First-principles data

Crystal & Case & Functional & Remark & Reaction energy of the ligand's uptake [eV] \\
\hline
bare a-HfO₂ & reaction Hf* + Htfac(g) → Hf(tfac)* + H* (on O) (tfac = trifluoroacetylacetonate) at a top Hf atom (originally bonded to 5 O), 1.19 nm² supercell & r2SCAN+rVV10 & not checked against measurements; one patch of a glass that a learned potential made & -3.31 \\
fluorinated α-Al₂O₃ (0001) surface with an F coverage of 15.3 nm⁻² & reaction Al* + F* + CF3COOH(g) → Al(CF3COO)* + HF(g) at a top Al atom (originally bonded to 3 O and 3 F), 1.37 nm² supercell & r2SCAN+rVV10 & not checked against measurements & 0.84 \\